First-principles data

* amorphous Ga-Zn oxide (Ga:Zn = 1:5), Zn atom (bonded to 4 O; 3.56 Å from the defect) at an O vacancy (charge +2; the missing O was bonded to 4 Zn; nearest metals Zn at 2.0 Å, Zn at 2.2 Å, Zn at 2.6 Å, Zn at 2.9 Å and Zn at 3.3 Å): HSE06 on r²SCAN geometries (remark: such values missed their lab check; a learned potential made the glass) ⁶⁷Zn quadrupole coupling constant (C_Q) 22.8 MHz
* amorphous In-Ga-Zn-O (In:Ga:Zn = 1:3:2), Zn atom (bonded to 4 O; 3.30 Å from the defect) at an O vacancy (charge +2; the missing O was bonded to 1 In and 2 Ga; nearest metals In at 2.2 Å, Ga at 2.4 Å, Ga at 2.8 Å, Ga at 2.9 Å and Zn at 3.0 Å): LAK on r²SCAN geometries (remark: such values missed their lab check; a learned potential made the glass) ⁶⁷Zn quadrupole coupling constant (C_Q) 27.2 MHz